First-principles data

## Al<sub>2</sub>O<sub>3</sub> (amorphous, 7.2 surface F per nm²), surface Al atom (bonded to F and 3 O, and to N of the adsorbate; 1.5 Å below the adsorbate-free surface's top heavy atom) beside intact adsorbed SiH3(NiPr2), surface coverage 0.90 nm⁻²
r2SCAN+rVV10 results
remark: one small patch, and a learned potential made the glass; the surface is metastable, as it has a lower form; a bond of the surface opens
bond length Al-F: 1.80 Å
shortest bond length Al-O: 1.83 Å
longest bond length Al-O: 1.96 Å
bond length Al-N (to the adsorbate): 2.12 Å

## AlN(10-10), with one F on each top Al and one H on each top N, surface Al atom (bonded to F and 3 N; 1.6 Å below the surface's top heavy atom; one of 6 alike)
r2SCAN+rVV10 results
bond length Al-F: 1.66 Å
bond length Al-N: 1.89 Å